Calculations on C24H38N4NiO4P2S4 (space group P-1) with r2SCAN+rVV10 yield a Bader volume averaged over N sites of 13.8 Å³, a Bader volume averaged over H sites of 6.9 Å³, a Bader volume averaged over Ni sites of 10.1 Å³, a Bader volume averaged over C sites of 9.9 Å³, a Bader volume averaged over P sites of 5.7 Å³ and a Bader volume averaged over O sites of 14.4 Å³.
With r²SCAN, we obtain for KCuScF6 (space group C2) a magnetisation μ$_{0M}$ of 0.081 T.